Calculated properties

compound & system & theory & remark & result \\
\hline
isolated slab with 6 metal-atom layers built from bulk P21/c HfO$_2$ in the (001) orientation & 2×1 cell, bare, doped with 2 La for Hf and 1 O vacancy per 53 Å² cell, dopants in the second cation layer & PBEsol on r²SCAN+rVV10 geometries & not checked against measurements & La dissolution energy from hexagonal-phase La$_2$O$_3$, with monoclinic HfO$_2$ as by-product 0.545 eV per La; doping-induced shift of the dopant-side vacuum level relative to the far-side vacuum level -1.03 eV \\
substrate-free Hf$_{0.5}$Zr$_{0.5}$O$_2$ film 6 cation layers thick, cut parallel to the (101) plane of the tetragonal P42/nmc crystal & indexed on a 3.6 × 3.6 × 5.2 Å cell, Hf and Zr in alternate planes, bare, doped with 1 La for Hf and 1 interstitial H per 45 Å² cell, dopants in the second cation layer & PBEsol on r²SCAN+rVV10 geometries & not checked against measurements; the doped film is only metastable & E$_{sol}$ (from H$_2$O and hexagonal La$_2$O$_3$, releasing m-HfO$_2$) -0.325 eV per La; doping-induced shift of the dopant-side vacuum level relative to the far-side vacuum level 0.02 eV \\